DFT results

Compound  Symmetry  System  Theory  Result
MgIn2S4  Fd-3m  -  ensemble Monte Carlo (on r²SCAN's valleys corrected by HSE06)  peak electron drift velocity 1.25 10⁷ cm/s; electric field to reach 90% of the maximum electron drift velocity 180 kV/cm; longitudinal electron mobility (∥ E, Monte Carlo) 120 cm2/V·s; average energy per electron in an electric field of 100 kV/cm 0.061 eV; electron ⟨v⟩ over the first 50 nm travelled at F = 100 kV/cm 0.75 10⁷ cm/s; v_drift (electrons, F = 100 kV/cm) 0.79 10⁷ cm/s
orthorhombic FeIr5Al6  #65  wavelength: 633, thickness: 10  r2SCAN  b* component in CIE L*a*b* color space 3; chroma √(a*² + b*²) 3; solar absorptance αs (flat surface) 50 %; T_vis (daylight, 10 nm thick film) 33 %; hyperbolic bandwidth 0.00 eV; difference in %R between polarizations (λ = 633 nm) 1 points